DFT results

At the DFT (LDA) level, cubic Co-Pt compound Co7Pt [Fm-3m] (+3% (001) biaxial strain, out-of-plane dimension fixed) shows a density of states within about 0.2 eV of the Fermi level of 1.284 states/eV per atom, a spin polarisation near the Fermi level of -73.25 % and a largest spin moment on one atom of 1.754 μB.

According to HISS, tetragonal CO2 [P4_2/mnm] (initial symmetry P42/mnm) has a theoretical band gap of 9.45 eV.

According to MACE-MPA-0 (machine-learned potential), trigonal Fe-Co-Mn compound Fe3Co2Mn [P-3m1] has a lowest optical phonon at the zone centre (negative if imaginary) of 142.1 cm⁻¹.

According to DFT (PBEsol), tetragonal Ti-Mn-Ir-Ni compound TiMnIrNi [P4_2/mmc] (remark: doubtful: it relaxed to a cell whose proportions differ from the given one's by over 8%) has a volume of 12.7 Å³/atom.